Q: What does rVV10 give for Sc2GeSb2Te7 (space group P-3m1) (remark: without LO-TO splitting)?
A: The highest optical phonon frequency at Γ is 221 cm-1.